Calculated properties

compound, space group, system, functional, remark, result
4H-SiC, P63mc, "Si on C's site next to vanadium (V, which isn't a vacancy) on Si's site, 4H polytype, charge 0, spin 1/2, on the quasi-cubic site of C and the quasi-cubic site of Si, about C1 symmetry, nucleus: C with 3 Si at 1.85 to 1.86 Å and 1 V at 1.97 Å, 1.97 Å from the atom with the most spin", HSE06, -, A(¹³C) principal value (smallest in magnitude) -9.58 MHz; ¹³C hyperfine principal value A2 (intermediate in magnitude) -16.7 MHz; ¹³C hyperfine tensor eigenvalue with the largest absolute value -17.4 MHz; part of the ¹³C hyperfine constant a_iso due to core-electron spin polarization 1.06 MHz
"amorphous mixed oxide of indium, gallium and zinc in the atomic proportions 1:3:6", -, "O atom (bonded to 2 Ga and 1 Zn; 3.24 Å from the defect) at interstitial H (charge -1; as a hydroxyl; nearest metals Zn at 2.4 Å, In at 2.6 Å, Ga at 2.6 Å, Ga at 2.6 Å and Zn at 2.7 Å)", HSE06 on r2SCAN geometries, "such values missed their lab check; a learned potential made the glass; metals trap two of the electrons, and in HSE06 such forms are almost never as stable as charge +1", ¹⁷O quadrupole coupling constant (C_Q) 5.87 MHz
TiN(332) surface, #225, "bulk-terminated steps on Ti-terminated (111) terraces, most stable edge termination in PBEsol at chemical potentials midway between the elemental limits, lowest-coordinated atom Ti (CN = 3), N excess of 0.67 per step period versus bulk plus terraces", RPBE on rescaled PBEsol geometries, not checked against measurements, surface energy σ (chemical potentials midway between the pure elements' limits) 2.9 J/m2
monoclinic HfO₂, -, "substitutional Al impurity at the Hf site neighboring a missing O atom (Al_Hf–v_O), at the O site with 3 Hf neighbors (average distance 2.08 Å), spin moment 0 μB in the +1 charge state and 1 μB in the 0 charge state", DD-r2SCAN, "such barriers missed their lab check, and real ones can be far lower", "classical barrier to electron trapping by the defect in charge state +1, from configuration-coordinate curves 0.13 eV; Marcus barrier for electron capture in charge state +1 0.10 eV"
interfacial Ge dangling bond (Si₂Ge back-bonds) at SiO₂ on unstrained Si₀.₅Ge₀.₅(001), -, "0.5 Å into the Si0.5Ge0.5 from interface 2, total charge +1, reaction: Ge-H + H on an anion → bare Ge + H2", r2SCAN, one path at one site in one model; the same calculation in HSE06 missed its lab check, "forward reaction barrier 0.35 eV; Ea,rev 0.29 eV; reaction energy 0.05 eV"
Al_i at the (112̄1) twin boundary in WC-type TaN, -, Γ = 1/0.66 atoms/nm², PBEsol, not checked against measurements, "Rice-Wang strengthening energy per solute atom (positive = strengthening, negative = embrittling), solute in its most stable site on either fracture surface -4.02 eV"
GeSe₂ glass, -, "one CO molecule, at the bottleneck of one simulation cell, centered 1.98 Å from the nearest atom of the unperturbed glass, shortest guest–host contact O···Se 2.93 Å", r2SCAN on r2SCAN+rVV10 geometries, not checked against measurements; a learned potential made the glass, "permeation activation energy EP (maximum along the most favorable pathway through the glass, measured from the free gas) 0.79 eV; percolation barrier for diffusion through the glass, measured from the deepest site 0.75 eV"
alpha-Al2O3, R-3c, "La on Al's site next to Zr on Al's site, in its lowest form at each charge", r2SCAN, not checked against measurements, "V_rel (q = -1, EF = VBM) 34.2 Å3; relaxation volume for q = -1, EF at the CBM 26.3 Å3"
Ir, #225, "Si_Ir–O_Ir pair (with O off-center), supercell, N_sites = 108", RPBE on rescaled r2SCAN geometries, "the same calculation in r2SCAN missed its lab check on indium's pairs in Cu and Ag; may include binding to the vacancy beside O; the interaction reaches far, so further shells and periodic images may matter", maximum binding energy among the configurations examined (attraction positive) 1.248 eV
Si₀.₅Ge₀.₅(100)-2×1 with one F saturating the dangling bond of each dimer atom, -, "etch step (*GeF)(*Si)2SiF + H(g) → (*Si)2SiHF + *GeF• (H• breaking the Si-Ge dimer bond, from the Si side), at a site with one Si that starts bonded to F at 1.60, Si at 2.35, Si at 2.36 and Ge at 2.47 Å, whose 2.47 Å bond breaks, 1.22 nm² cell", HSE06-D3(BJ)//r2SCAN+rVV10 with a ωB97M-V cluster correction, not checked against measurements; one random arrangement of the alloy, energy of reaction (infinitely separated reactants to product) -1.92 eV
amorphous oxide of In and Ga in the atomic ratio 3:1, -, "In atom (bonded to 5 O; to 6 O without the defect; 2.63 Å from the defect) at an O vacancy (charge +2; the missing O was bonded to 3 In; nearest metals In at 2.4 Å, In at 2.6 Å, In at 2.8 Å, In at 2.8 Å and Ga at 2.9 Å)", r2SCAN, "such values missed their lab check, which had only other elements; a learned potential made the glass", ¹¹⁵In C_Q 241 MHz; electric field gradient asymmetry parameter 0.68
"aqueous Si(SiH₃)₃-H + OH⁻ reaction (Si-H cleavage, Si cluster model)", -, "no further explicit waters, etchant at 1 mol/L, associative path", ωB97M-V/SMD//B3LYP-D4, "this method missed its lab check; no saddle was found, so a constrained structure stands in for it; with so few waters the separated reactants lie too high, so the etchant seems too reactive", activation free energy from the separated reactants to the first transition state (Si–O bond formation) at 25 °C 28.3 kJ mol⁻¹
substitutional Mn on the Zn site at the 180° domain wall lying in the (213̄0) plane of wurtzite ZnO, -, "IDB* wall with one kink per 2.5 unit cells, moving by kink propagation, q = 0, wall area per defect 89 Å²", r2SCAN+rVV10, not checked against measurements, Eb to the domain wall (positive if attractive) 0.018 eV; magnitude of the defect energy difference between the two domains 0.000 eV
Pd, Fm-3m, "in shear on (111) along [-1-12], other stresses relaxed", RPBE, -, Cauchy shear stress at 1.4% shear strain 0.40 GPa; Cauchy shear stress at 3.5% shear strain 1.06 GPa; Cauchy shear stress at 7% shear strain 2.20 GPa
"amorphous mixed oxide of indium, gallium and zinc in the atomic proportions 2:3:1", -, "Ga atom (bonded to 5 O at 1.83 to 2.20 Å), no defects, quench #8", LAK on r2SCAN geometries, "such values missed their lab check; a learned potential made the glass; the sign means little, as η is near 1", quadrupole interaction constant C_Q of the ⁷¹Ga nucleus 13.6 MHz
the aqueous cleavage of the Si-Br bond of Si(SiH3)3-Br (a cluster model of silicon after a halogen's etch) by OH⁻, -, "1 further explicit water, etchant at 1 mol/L, direct path with no adduct", PBE0-D3(BJ)/SMD//B3LYP-D4, "this method missed its lab check; the change with temperature is unreliable; rough, as its top isn't a saddle; with so few waters the barrier may be far off", log10 of the reaction rate per bond in 1/s from the Eyring equation at 80 °C with 1 M etchant 6.7
P42/nmc tetragonal HfO₂ containing 6.25% lanthanum and 6.25% phosphorus on the metal sites, -, "no applied stress, one SQS realization with cell contents Hf₂₈La₂P₂O₆₄", r2SCAN+rVV10, "this method missed its lab check; the polar phase is strongly distorted; the tetragonal cell is distorted, and is tetragonal only on average", ΔE vs. Pca2_1 -86.9 meV per formula unit
cubic GaAs, -, "substitutional Pd impurity at the Ga site (Pd_Ga), total magnetization (μB): 2 for q = -1, 1 for q = -2", HSE06, the spin is unsure; such values missed their lab check, "reorganization energy in charge state -1, from the optimized geometry of charge state -2 0.16 eV; Huang–Rhys factor S for relaxation in charge state -1 from the geometry of charge state -2 14; effective phonon energy at charge -1, -1/-2 configuration coordinate 11 meV; reorganization energy in charge state -2, from the optimized geometry of charge state -1 0.15 eV; Huang–Rhys factor S for relaxation in charge state -2 from the geometry of charge state -1 13; effective phonon energy at charge -2, -1/-2 configuration coordinate 11 meV"
Si₂H₆ coadsorbed with a pre-existing acetylacetonate adlayer (2.6 acac per nm²) on a Co/Si-terminated CoSi(100) slab, -, "1.56 nm² cell, acac: acetylacetonate", r2SCAN+rVV10//rev-vdW-DF2, "the same calculation in rev-vdW-DF2 missed its lab check on clean surfaces; the surface itself rearranges; the layer rearranges into a higher form than its reference, and a lower one may exist; it may split as it lands; the slab's lower magnetic state isn't used", energy of adsorption (negative = exothermic) -0.70 eV
"amorphous mixed oxide of indium, gallium and zinc in the atomic proportions 5:1:3", -, "In atom (bonded to 5 O; to 6 O without the defect; 2.68 Å from the defect) at an O vacancy with one H 2.5 Å away (charge -1; as H on metal; the missing O was bonded to 3 In and 1 Zn; the metals nearest to the vacant site are In at 1.6 Å, In at 1.8 Å, Zn at 2.7 Å, In at 2.7 Å and In at 3.3 Å)", LAK on r2SCAN geometries, "such values missed their lab check, which had only other elements; a learned potential made the glass; metals trap two of the electrons, and in HSE06 such forms are almost never as stable as charge +1", ¹¹⁵In C_Q -234 MHz
bare (111)-oriented silver surface, -, "ordered monolayer of the sulfonic acid C8H18O3S (R-SO3H → RSO3* + ½ H2, R = octyl), Γ = 3.47 molecules nm⁻², 1/cell", rev-vdW-DF2, this kind of calculation missed its lab check; such changes were mostly too negative, overlayer-induced change in work function ΔW -0.83 eV
amorphous InGaZnO₄ with an amorphous SiO₂ overlayer (model #2), -, Si atom (bonded to 3 O at 1.62 Å and 1 N at 1.67 Å; bonded to the added N; 3.2 Å into the amorphous SiO2 from the interface) at an O vacancy with added N (charge -1; 1.7 Å into the amorphous SiO2 from the interface) in a stack, HSE06 ΔSCF, atoms' shifts narrowly missed their lab check; one small model of the interface; the frozen core made Si's shifts 12% too large in test molecules, Si 2p XPS peak shift toward higher binding energy from the average position inside the amorphous SiO₂ before the defect is introduced -1.36 eV
"amorphous mixed oxide of indium, gallium and zinc in the atomic proportions 1:3:2", -, "Ga atom (bonded to 5 O; 3.73 Å from the defect) at an O vacancy with one H 2.5 Å away (charge -1; as H on metal; the missing O was bonded to 2 In, 1 Ga and 1 Zn; the metals nearest to the vacant site are In at 1.8 Å, In at 1.9 Å, Ga at 2.3 Å, Zn at 2.5 Å and Zn at 3.7 Å)", HSE06 on r2SCAN geometries, "such values missed their lab check; a learned potential made the glass; metals trap two of the electrons, and in HSE06 such forms are almost never as stable as charge +1", quadrupole interaction constant C_Q of the ⁷¹Ga nucleus 19.9 MHz
the product complex of the gas-phase ligand exchange Al(C2H5)F2 + Zn(C2H5)2 → Al(C2H5)2F + Zn(C2H5)F, -, singlet, ωB97X-D3(BJ), -, distance between the Zn and F atoms that become bonded in the reaction 1.98 angstrom; Mayer bond order of the new Zn–F bond made by the reaction 0.37
amorphous oxide of In and Ga in the atomic ratio 2:1, -, "O atom (bonded to 2 In and 1 Ga; to 3 In and 1 Ga without the defect; 3.03 Å from the defect) at interstitial H (charge +1; as a hydroxyl; nearest metals Ga at 2.5 Å, In at 2.7 Å, In at 2.8 Å, Ga at 3.1 Å and In at 3.1 Å)", r2SCAN, such values missed their lab check; a learned potential made the glass; includes a lasting rearrangement of the glass, ¹⁷O quadrupole coupling constant (C_Q) 5.02 MHz; electric field gradient asymmetry parameter 0.27
monoclinic HfO2(010) between TiN(001) electrodes, -, added O atom (bonded to 6 Ti at 2.18 to 2.21 Å; 4.2 Å into the electrode from the electrode's outer plane) at O on N's site (4.2 Å into the electrode from the electrode's outer plane) in a stack, r2SCAN, "one small model of the interface; the stack has a lower, rebuilt form", oxygen net charge from Bader partitioning of the ground-state density -1.46 e
"WO₃(001) (monoclinic, clean surface)", -, "ordered monolayer of the carboxylic acid C7H5F9O2 (R-COOH → RCOO* + H*, R = 1H,1H,2H,2H-perfluorohexyl, H* on a surface anion), Γ = 3.69 molecules nm⁻², 2/cell", r2SCAN+rVV10 on rev-vdW-DF2 geometries, "not checked against measurements; protons moved, so the layer isn't quite the equation's product", SAM formation energy per molecule vs the unfunctionalized surface and gas-phase precursor (negative if exothermic) -1.95 eV
zinc-blende ZnS, -, "S-on-Zn antisite defect (S_Zn), charge +2, Cs symmetry, local vibrational mode: the 3rd highest of 3 found about its light atoms, mostly of atoms other than the defect's S, in a phonon gap", r2SCAN, "the structure may be metastable in r2SCAN; the ground state's spin is unsure; the defect has a further local mode, which wasn't calculated", mode kinetic energy fraction on S at 1.98 Å from the defect's S 0.36; fractional contribution of a nearby zinc atom to the kinetic energy of the mode (greater of 2 such contributions) 0.10; fraction of the mode's kinetic energy on a nearby Zn atom (smaller contribution of 2 such atoms) 0.10; mode kinetic energy fraction on the defect S 0.07
a 6-atom W cluster on bare GaN(10-10), -, "lowest form found, unreacted with the surface", rev-vdW-DF2, "the same calculation in r2SCAN+rVV10 missed its lab check; the intact adatom is only metastable; a larger cell may hold a lower, longer shape; rests on an intact structure that is metastable against reacting with the surface", energy to remove one atom from the cluster as an isolated adatom 2.27 eV
aqueous [WOCl(OH)3(H2O)]⁻, -, "octahedral, doublet", ωB97M-V/SMD//B3LYP-D4 with 12 explicit outer waters, -, net intrinsic atomic orbital charge of the outer-sphere water molecules -0.21 e
AlCpCl2 adsorbed on Al/Ru-terminated RuAl(110), -, -, optB88-vdW//rev-vdW-DF2, "the same calculation in rev-vdW-DF2 missed its lab check; an adsorbate's ring lies on the surface, and has nearly left its metal", "energy of adsorption (negative = exothermic) -3.32 eV; ΔE_form (ref. Al(s), CH₄(g), HCl(g), H₂(g)) 0.10 eV"
an isolated pair of neutral Hf and Tl atoms, -, "lowest electronic state found, relative to the separate atoms", scalar-relativistic LDA, "not checked against measurements; lacks spin-orbit coupling, which matters here", interaction energy at a separation of 2 Å 3.091 eV; interaction energy at a separation of 2.2 Å -0.088 eV; interaction energy at a separation of 2.4 Å -1.429 eV; interaction energy at a separation of 2.6 Å -2.082 eV